First-principles data

r²SCAN+rVV10 predicts that a full inhibitor layer of isopropanol (bound by iPrOH → C3H7O* + ½ H2) on bare Mo(110) (1.54 nm² cell, 3.9 molecules per nm²) (remark: the full layer's count is a toss-up) has a work function of 2.60 eV.